We ran r2SCAN on hexagonal Mg<sub>2</sub>Be<sub>3</sub>(PO<sub>4</sub>)<sub>3</sub>(OH)·6H<sub>2</sub>O [P6<sub>3</sub>, no. 173] and found that its 1s-projected electron count per H site in the occupied bands is 0.4, its normalized first moment of the occupied H 1s projected density of states about the VBM is -6.58 eV, its 3p-projected electron count per P site in the occupied bands is 1.1, its normalized first moment of the occupied P 3p projected density of states about the VBM is -4.78 eV, its 2p-projected electron count per O site in the occupied bands is 5.1 and its normalized first moment of the occupied O 2p projected density of states about the VBM is -2.91 eV. We ran r2SCAN on Zn12InGa7 [R-3m] and found that its 3d-projected electron count per Zn site in the occupied bands is 10, its occupied Zn 3d band center relative to the Fermi level is -7.87 eV, its 5s-projected electron count per In site in the occupied bands is 1.5, its occupied In 5s band center relative to the Fermi level is -4.10 eV, its 5p-projected electron count per In site in the occupied bands is 1.9 and its occupied In 5p band center relative to the Fermi level is -4.19 eV. We ran r2SCAN on tetragonal ZrRh<sub>5</sub>Zn<sub>2</sub> [I4/mmm, no. 139] and found that its 4d-projected electron count per Zr site in the occupied bands is 2.9, its occupied Zr 4d band center relative to the Fermi level is -2.85 eV, its 4d-projected electron count per Rh site in the occupied bands is 8.4, its occupied Rh 4d band center relative to the Fermi level is -2.45 eV, its 3d-projected electron count per Zn site in the occupied bands is 10 and its occupied Zn 3d band center relative to the Fermi level is -7.01 eV. We ran r²SCAN+rVV10 on C15H12F2N4O [P-1] and found that its 2p-projected electron count per C site in the occupied bands is 2.7, its normalized first moment of the occupied C 2p projected density of states about the VBM is -5.19 eV, its 1s-projected electron count per H site in the occupied bands is 0.7, its normalized first moment of the occupied H 1s projected density of states about the VBM is -6.46 eV, its 2p-projected electron count per O site in the occupied bands is 4.7 and its normalized first moment of the occupied O 2p projected density of states about the VBM is -3.50 eV. We ran r2SCAN on tetragonal YRuBN [P4/nmm, no. 129] and found that its 2p-projected electron count per N site in the occupied bands is 4.1 and its occupied N 2p band center relative to the Fermi level is -4.46 eV. We ran r2SCAN on orthorhombic Ag<sub>4</sub>Au<sub>8</sub>Si [Pmm2, no. 25] and found that its 4d-projected electron count per Ag site in the occupied bands is 9.9, its occupied Ag 4d band center relative to the Fermi level is -4.53 eV, its 5d-projected electron count per Au site in the occupied bands is 9.7, its occupied Au 5d band center relative to the Fermi level is -4.54 eV, its 3p-projected electron count per Si site in the occupied bands is 2.9 and its occupied Si 3p band center relative to the Fermi level is -4.03 eV. We ran r²SCAN+rVV10 on CsTlCu2I4 [I222] and found that its 5p-projected electron count per Cs site in the occupied bands is 6.0, its normalized first moment of the occupied Cs 5p projected density of states about the VBM is -7.83 eV, its 6s-projected electron count per Tl site in the occupied bands is 2.0, its normalized first moment of the occupied Tl 6s projected density of states about the VBM is -4.65 eV, its 6p-projected electron count per Tl site in the occupied bands is 0.9 and its 3d-projected electron count per Cu site in the occupied bands is 9.8. We ran r²SCAN+U on triclinic Mg<sub>2</sub>CrV<sub>3</sub>O<sub>11</sub> [P-1, no. 2] and found that its 3d-projected electron count per Cr site in the occupied bands is 4.0, its normalized first moment of the occupied Cr 3d projected density of states about the VBM is -2.10 eV, its 3d-projected electron count per V site in the occupied bands is 2.9, its normalized first moment of the occupied V 3d projected density of states about the VBM is -3.80 eV, its 2p-projected electron count per O site in the occupied bands is 4.9 and its normalized first moment of the occupied O 2p projected density of states about the VBM is -2.89 eV. We ran r²SCAN+rVV10 on monoclinic Cs<sub>3</sub>HClF [P2<sub>1</sub>/m, no. 11] and found that its 2p-projected electron count per F site in the occupied bands is 5.8 and its normalized first moment of the occupied F 2p projected density of states about the VBM is -2.96 eV. When monoclinic Pd<sub>2</sub>CrTe<sub>6</sub> [C2/m, no. 12] is calculated with r²SCAN+rVV10, the 4d-projected electron count per Pd site in the occupied bands is 9.1, the occupied Pd 4d band center relative to the Fermi level is -4.01 eV, the 3d-projected electron count per Cr site in the occupied bands is 4.9, the occupied Cr 3d band center relative to the Fermi level is -2.06 eV, the 5s-projected electron count per Te site in the occupied bands is 1.9 and the occupied Te 5s band center relative to the Fermi level is -11.38 eV. We ran r2SCAN on orthorhombic YSc<sub>2</sub>Ga [Cmcm, no. 63] and found that its 4d-projected electron count per Y site in the occupied bands is 2.2, its occupied Y 4d band center relative to the Fermi level is -1.21 eV, its 3d-projected electron count per Sc site in the occupied bands is 1.7, its occupied Sc 3d band center relative to the Fermi level is -1.06 eV, its 4s-projected electron count per Ga site in the occupied bands is 1.3 and its occupied Ga 4s band center relative to the Fermi level is -6.33 eV. When monoclinic C<sub>14</sub>H<sub>14</sub>CuIN<sub>2</sub>O<sub>2</sub> [Pc, no. 7] is calculated with r²SCAN+rVV10, the 2p-projected electron count per C site in the occupied bands is 2.5, the normalized first moment of the occupied C 2p projected density of states about the VBM is -6.23 eV, the 2p-projected electron count per O site in the occupied bands is 4.5, the normalized first moment of the occupied O 2p projected density of states about the VBM is -4.90 eV, the 5p-projected electron count per I site in the occupied bands is 5.6 and the normalized first moment of the occupied I 5p projected density of states about the VBM is -2.36 eV. We ran r2SCAN on tetragonal TiTa<sub>2</sub>Ru [I4/mmm, no. 139] and found that its 3d-projected electron count per Ti site in the occupied bands is 2.8, its occupied Ti 3d band center relative to the Fermi level is -1.86 eV, its 5d-projected electron count per Ta site in the occupied bands is 4.0, its occupied Ta 5d band center relative to the Fermi level is -2.14 eV, its 4d-projected electron count per Ru site in the occupied bands is 7.3 and its occupied Ru 4d band center relative to the Fermi level is -2.94 eV. We ran r²SCAN+rVV10 on triclinic C<sub>32</sub>H<sub>32</sub>CuN<sub>2</sub>O<sub>10</sub> [P-1, no. 2] and found that its 2p-projected electron count per N site in the occupied bands is 3.6, its normalized first moment of the occupied N 2p projected density of states about the VBM is -5.50 eV, its 1s-projected electron count per H site in the occupied bands is 0.6, its normalized first moment of the occupied H 1s projected density of states about the VBM is -6.11 eV, its 3d-projected electron count per Cu site in the occupied bands is 9.3 and its normalized first moment of the occupied Cu 3d projected density of states about the VBM is -2.24 eV. When tetragonal MoPd<sub>5</sub>Au<sub>4</sub> [P4/mmm, no. 123] is calculated with r2SCAN, the 4d-projected electron count per Mo site in the occupied bands is 5.1, the occupied Mo 4d band center relative to the Fermi level is -2.68 eV, the 4d-projected electron count per Pd site in the occupied bands is 9.3, the occupied Pd 4d band center relative to the Fermi level is -2.56 eV, the 5d-projected electron count per Au site in the occupied bands is 9.7 and the occupied Au 5d band center relative to the Fermi level is -4.14 eV. We ran r2SCAN on monoclinic CoInSn<sub>3</sub> [C2/m, no. 12] and found that its 3d-projected electron count per Co site in the occupied bands is 8.1, its occupied Co 3d band center relative to the Fermi level is -1.38 eV, its 5s-projected electron count per In site in the occupied bands is 1.2, its occupied In 5s band center relative to the Fermi level is -5.06 eV, its 5p-projected electron count per In site in the occupied bands is 1.9 and its occupied In 5p band center relative to the Fermi level is -3.77 eV.